DFT results

When TiSi (space group Cmmm) is calculated with DFT (PBE), the density of states N(E) averaged over approximately EF ± 0.2 eV is 0.596 states/eV per atom and the mean magnitude of the group velocity on the Fermi surface is 4.301 10⁵ m/s. We ran DFT (LDA) on Ta2GaAg5 (space group P-4m2) and found that its average volume per atom is 16.0 Å3/atom. We ran DFT (PBEsol) on Cd at the In position (next to 1 As and 3 P) in In3GaP3As (space group Pmm2) (16.7% Cd doping) and found that its cell parameter a is 4.063 Å, its b-axis lattice constant is 8.165 Å, its c-axis lattice parameter is 5.895 Å, its mean dopant–neighbour distance over the 4 closest atoms is 2.542 Å and its volumetric strain based on volume per atom is -0.632 %. We ran DFT (r2SCAN) on the (100) surface of Th2CoN3 (space group Immm) (5.3 Å film) (remark: doubtful: it includes the strain energy of another functional's geometry) and found that its E_surf is 2.45 J/m². When the (100) facet of Ca2Sb (space group I4/mmm) (9.4 Å thick film) is calculated with DFT (PBEsol), the vacuum work function is 2.85 eV. We ran rev-vdW-DF2 on a sheet of SnBiSbTe4 (space group R3m) (1 layer) and found that its electron affinity is 4.52 eV. When the (010) facet of ordered Sc0.5Al0.5N (space group Pmmn) (10.9 Å thick film) is calculated with hybrid DFT (HSE06), the theoretical minimum direct band gap is 2.294 eV. We ran r2SCAN+D3(BJ) on the (010) surface of LiAsSe2 (space group Cc) (5.4 Å film) and found that its ionization potential (IP) is 5.49 eV. When the (11-20) facet of Al2CS (space group R3m) (3.4 Å thick film) is calculated with DFT (PBEsol), the theoretical minimum direct band gap is 1.812 eV. When the (001) surface of orthorhombic BaBr2 (space group Pnma) (4.9 Å film) is calculated with PBEsol+D3(BJ) (remark: doubtful: it includes the strain energy of another functional's geometry), the E_surf is 0.34 J/m². In experiments on In0.5Al0.5N (alloy, wurtzite, P63mc), the optical gap is 2.56 eV (film, sputtered on sapphire, degenerate n-type 10^20-10^21 cm-3, Burstein-Moss shifted). We ran PBE0@PBE on the (010) facet of ordered In0.5Al0.5N (space group Pmc2_1) (5.8 Å thick film) and found that its theoretical minimum direct band gap is 3.062 eV. When the (10-10) surface of PtCdAl2 (space group P-3m1) (3.6 Å film) is calculated with DFT (PBEsol), the mean distance to the closest neighbouring atom is 2.515 Å, the geometric slab thickness excluding atomic radii is 2.691 Å and the shortest interatomic distance d_min is 2.453 Å.